With r²SCAN, we obtain for MnNi6Al [P4/mmm, #123] a formation energy of -0.3 eV/atom. Calculations on NbSi3C2Ge2 [P-4m2, #115] with WC yield a theoretical E_gap of 0.0 eV.